| compound | functional | result |
|---|---|---|
| silicon–germanium containing 25% germanium and 10^19.6 aluminum atoms/cm³, annealed at 300 °C following growth at 900 °C in a hydrogen ambient of 10^−1 bar | HSE (25% exact exchange in Si, 33% in Ge) defect energies with mass action | decimal logarithm of the hole number density per cubic centimetre 19.60; supersaturation of the dopant 0.00409 eV |
| GaAs, doped with 10^16 cm⁻³ Cd, grown at 850 °C with anion share 0.45 | HSE (33% exact exchange) defect energies in mass action | decimal logarithm of the hole number density per cubic centimetre 16.00; log₁₀ of the solubility C_sol in cm⁻³ 19.09; supersaturation of the dopant -1.20 eV |
| crystal of GaAs with beryllium doping of 10^16.1 per cm³, thermally annealed at 400 °C following 750 °C growth at anion share 0.2 under hydrogen at 10^−1 bar | VASP (PBEsol) | decimal logarithm of the hole number density per cubic centimetre 16.57; acceptor ionization energy 0.0202 eV; supersaturation of the dopant -1.25 eV |
| CuGaSe2–CuInSe2 alloy (10% CuInSe2) doped with Zn to 10^15 cm⁻³, grown at 580 °C, anion share 1, copper share 0.8 and a hydrogen partial pressure of 10^0 bar, with a post-growth anneal at 350 °C | HSE (33% exact exchange) defect energies with mass action | decimal logarithm of the hole number density per cubic centimetre 18.64; log10 of the number of compensating elementary charges per cm³ 15.35; supersaturation of the dopant -0.920 eV |